According to RPBE on rescaled r2SCAN geometries, a free-standing 0.75 nm thick (110) film of CoSi$_{2}$ (space group Fm-3m) (4 layers of atoms, upper face decorated with ordered oxygen adatoms at an areal density of 5 nm⁻²) (remark: not checked against measurements) has a [E(slab + n O) − E(slab) − (n/2) E(O$_{2}$)]/n without ZPE of -3.33 eV.
At the r2SCAN ΔSCF on r2SCAN+rVV10 geometries level, a C atom (in C5H14InO; bonded to 3 H and C; one of 2 alike) of reacted InMe2(OiPr) (turned into C5H14InO (with H from the slab, on O)) on α-cristobalite SiO2(101) with 4.9 single silanols per nm² (coverage 0.61 per nm²) (remark: not checked against measurements; other products may be lower) shows a core-level C 1s binding-energy shift (relative to C bonded to 3 H and C in gaseous InMe2(OiPr)) of 0.82 eV, an initial-state part of the C 1s shift (relative to C bonded to 3 H and C in gaseous InMe2(OiPr)) of 1.41 eV and a final-state (screening) part of the C 1s shift (relative to C bonded to 3 H and C in gaseous InMe2(OiPr)) of -0.59 eV.
At the r2SCAN+rVV10 level, H2 adsorbed on Cu2O(100) with 5.6 bridging OH per nm² (a model of copper's native oxide), carrying the product of O-H* + RuO4 → O-RuO3(OH)* (1.43 nm² periodic slab model) (remark: not checked against measurements; the precursor's own reaction is doubtful) shows a molecular ΔE$_{ads}$ (negative for binding) of -0.10 eV.
According to LAK on r2SCAN geometries, a Zn atom (bonded to 4 O; 3.21 Å from the defect) at interstitial H (charge -1; as H on metal; nearest metals Zn at 1.6 Å, Zn at 1.7 Å, Zn at 3.0 Å, Ga at 3.1 Å and Zn at 3.2 Å) in InGaZnO$_{4}$ (amorphous) (remark: such values missed their lab check; a learned potential made the glass; usually not the lowest form at this charge) has a zinc-67 quadrupolar coupling C_Q of 22.3 MHz.
At the LAK level, ZrCu$_{2}$Cd (space group Fm-3m) (cell and coordinates from the r²SCAN meta-GGA) shows a ρ₀ × λ, isotropic constant electron mean free path of 16.1 ×10⁻¹⁶ Ω m².
At the LC-ωPBE-D3(BJ)/SMD//B3LYP-D4 level, the aqueous oxidation of the Si-Si bond of Si(OSiH3)(SiH3)2-SiH3 (a cluster model of silicon under its native oxide) by HO2⁻ (extra explicit H2O: 3, etchant: 1 mol/L, reaction type: multistep oxidation) (remark: this method missed its lab check; the change with temperature is unreliable; rough, as its top isn't a saddle) shows a log10(k$_{Eyring}$/s⁻¹) per bond at 80 °C with 1 mol/L etchant of 6.2.
At the RPBE//rev-vdW-DF2 level, the reaction H2* → 2 H* on Al-terminated θ-CuAl2(001) precovered with 2.7 (Cp) per nm² (periodic surface cell of 1.83 square nanometres) (remark: not checked against measurements) shows a reaction energy at infinite separation of the adsorbed species of 0.20 eV.
According to HSE06 on r2SCAN+rVV10 geometries, polar orthorhombic (Pca21) Hf0.5Zr0.5O2 with Si on 3.12% of the cation sites (stress-free, one quasi-random Zr16Hf15SiO64 cell) (remark: not checked against measurements) has a theoretical band gap (counting any defect levels) of 5.59 eV.
According to DD-RSH-CAM, a Sb substitutional on Se ($\mathrm{Sb_{Se}}$) in ordered ZnSe$_{0.25}$S$_{0.75}$ (space group P-43m) (atomically ordered alloy) (remark: an unsure finite-size correction; this method missed its lab check) has a transition level (1+/5+) above E$_{v}$ of 0.56 eV and a transition level (1+/5+) below E$_{c}$ of 3.14 eV.
According to PBEsol ΔSCF on r2SCAN+rVV10 geometries, a Ru atom (bonded to 6 C, and to 3 W of the surface) of intact adsorbed RuCp2 on bare W(110) (coverage 0.88 per nm²) (remark: not checked against measurements; partly dissociated, with a bond stretched by over 18%; less sure for a transition metal in a compound) has a core-level Ru 3d5/2 binding-energy shift (relative to Ru bonded to 10 C in gaseous RuCp2, after adding the adsorbate-free surface's work function) of -0.85 eV.
According to HSE06 hybrid DFT, Sr on Ti's site in rhombohedral BaTiO3 (space group R3m) (remark: the host's gap is unsure) has a double acceptor level (2-/1-) above E$_{v}$ of 0.68 eV and a double acceptor level (2-/1-) below E$_{c}$ of 3.61 eV.
At the rev-vdW-DF2 level, surface-bound Al(C$_{2}$H$_{5}$)$_{2}$Cl on aluminum-terminated RuAl(100) shows an adsorbate Al–Cl bond length of 2.36 Å.
At the DD-r2SCAN level, As on B's site next to interstitial H in cubic BAs (space group F-43m) (in its lowest form at each charge) (remark: not checked against measurements) shows a relaxation volume (charge state -1, electron reservoir at the VBM) of 20.5 Å^3, a relaxation volume of the defect with charge -1, electron chemical potential at the CBM of 21.5 Å^3, a dE_f/dε_∥ ((001) biaxial strain, tension positive, charge state -1, E$_{F}$ = E$_{VBM}$) of -286 meV/%, a rate of change of the formation energy with uniaxial-stress tensile strain along [110], q = -1, Fermi energy at the valence band edge, lowest value over orientations of -146 meV/% and a max ∂E$_{form}$/∂ε for [110] uniaxial stress, tension positive, maximum taken over orientations, charge state q = -1, ε$_{F}$ = VBM of -135 meV/%.
According to B2GP-PLYP-D3(BJ)//ωB97X-D3(BJ), the gas-phase ion-pair formation e⁻ + toluene → C7H7⁺ (SMILES Cc1[c]cccc1) + H⁻ + e⁻ (remark: not checked against measurements) has a 0 K thermochemical limit for the reaction of 12.15 eV.
According to r2SCAN+rVV10, atomic S adsorbed on bare TiN(100) (coverage 0.86 per nm²) (remark: a bond of the surface opens) has a shortest S-Ti bond length between adsorbate and surface of 2.14 Å.
At the r2SCAN+rVV10 level, tantalum- and nitrogen-doped tetragonal HfO$_{2}$ (space group P42/nmc) with Ta on 6.25% of the cation sites and N on 3.12% of the anion sites (stress-free, Hf$_{30}$Ta$_{2}$O$_{62}$N$_{2}$ SQS supercell, one configuration) (remark: this method missed its lab check; the tetragonal cell is distorted, and is tetragonal only on average) shows a mean static relative permittivity at constant strain of 36.4, a smallest principal value of ε$_{r}$^S (static) of 19.1, an intermediate principal value of the clamped static dielectric tensor of 39.4 and an ε$_{max}$^S (static, largest principal value) of 50.6.
According to HSE06 hybrid DFT, interstitial F ($\mathrm{F_{i}}$) in baddeleyite-type HfO$_{2}$ (spin magnetic moments of 2 and 1 μB in charge states +1 and 0, respectively, metastable in charge state 0) (remark: the same atoms are lower as another defect; such values missed their lab check) has a ħω_eff, charge state q = +1, along the +1/0 configuration coordinate of 27 meV, an E(q = 0, R$_{eq}$ of q = +1) − E(q = 0, R$_{eq}$ of q = 0) of 1.53 eV, a Huang-Rhys parameter for charge state 0, from the relaxed geometry of charge state +1 of 46, a ħω_eff, charge state q = 0, along the +1/0 configuration coordinate of 29 meV and an emission FWHM at 0 K for electron capture in charge state +1 of 0.53 eV.
According to transition-state theory on RPBE//r2SCAN+rVV10, the reaction Sb(CH3)3(g) → Sb(CH3)2* + CH3* (dissociative adsorption) at two neighbouring rebonded atoms at a step's foot (bare Si and bare Si) on otherwise H-saturated Si(001)(2×1) containing rebonded SB steps (4.73 nm² simulation cell) (remark: r2SCAN+rVV10 missed its lab check on barriers) has a log₁₀ of the first-order rate constant for reaction from the adsorbed state, in s⁻¹, at 800 °C of 6.3 and a log₁₀ of the first-order rate constant for reaction from the adsorbed state, in s⁻¹, at 1000 °C of 7.3.
At the CCSD(T)//ωB97X-D3(BJ) level, the gas-phase DI channel e⁻ + InHFCl → 2e⁻ + InHCl⁺ + F (remark: not checked against measurements) shows a 0 K thermochemical limit for the reaction of 12.23 eV.
At the PBE0-D3(BJ) level, the gas-phase reaction Zn(nPr)2 → Zn(nPr) + nPr (remark: the same calculation in ωB97M-V missed its lab check) shows an enthalpy of bond dissociation at 298 K of 267.1 kJ mol⁻¹ and an entropy change of the reaction at 298 K and 1 bar of 199 J/(mol K).
At the r2SCAN meta-GGA level, an In atom (neighbours O at 2.09, 2.10, 2.13, 2.14 and 2.16 Å; nearest metal Zn at 3.28 Å; 5.2 Å from the defect) at an O vacancy (charge +1; the missing O was bonded to 1 In, 1 Ga and 2 Zn; nearest metals Ga at 2.0 Å, Zn at 2.1 Å, Zn at 2.3 Å, In at 2.6 Å and Ga at 3.3 Å) in amorphous In-Ga-Zn oxide (In:Ga:Zn = 3:1:2) (remark: a learned potential made the glass; this form is never the stable one in HSE06) shows a N$_{s}$↑ − N$_{s}$↓ in the atom's PAW sphere of 0.002 electrons, a p spin population ρ$_{p}$ inside the atom's PAW sphere of 0.001 electrons and a spin-up minus spin-down d occupation in the atom's PAW sphere of 0.001 electrons.
At the scalar-relativistic r2SCAN level, an isolated neutral Mg–Re atom pair (putative electronic ground state) shows an E(next) − E(lowest) for the electron configurations found at R = 0.4 Å of 0.44 eV, an E(next) − E(lowest) for the electron configurations found at R = 0.45 Å of 0.12 eV, an E(next) − E(lowest) for the electron configurations found at R = 0.5 Å of 0.40 eV, an E(next) − E(lowest) for the electron configurations found at R = 0.6 Å of 0.29 eV, an E(next) − E(lowest) for the electron configurations found at R = 0.7 Å of 0.61 eV and an E(next) − E(lowest) for the electron configurations found at R = 0.8 Å of 0.16 eV.
According to HSE06 on r2SCAN geometries, an In atom (bonded to 6 O; 2.46 Å from the defect) at interstitial H (charge +1; as a hydroxyl; nearest metals Ga at 2.4 Å, In at 2.5 Å, Ga at 2.5 Å, Zn at 2.6 Å and Ga at 2.9 Å) in a-InGaZnO (In:Ga:Zn = 2:2:1) (remark: such values missed their lab check, which had only other elements; a learned potential made the glass) has a ¹¹⁵In quadrupolar coupling constant C_Q of -205 MHz.
At the DD-PBE0 on r2SCAN geometries level, an interstitial Al atom in low-density a-SiO$_{2}$ (net charge +1, mean of the cells) (remark: not checked against measurements; the glass is a bond-switching model; an electronic state is unsure) shows an activation barrier for moving 10 Å from the ground-state site of 2.61 eV.